DFT results

[DFT-PBEsol] Hf3O8Ti (I-42m), neutral Vac_O (4-fold site), 24-atom supercell: maximum change in position of a host atom = 0.214 Å
[DFT-PBEsol] rhombohedral Sb (R-3m), neutral H interstitial, 32-atom cell: maximum change in position of a host atom = 0.225 Å